Calculated properties

formula  symmetry  functional  E_vac − E_VBM (HSE06) [eV]  E_vac − E_CBM (HSE06, most stable face) [eV]
(100)-oriented PbVO3Cl surface  P21/c, #14  HSE06, with the vacuum from r2SCAN+rVV10  8.05  5.25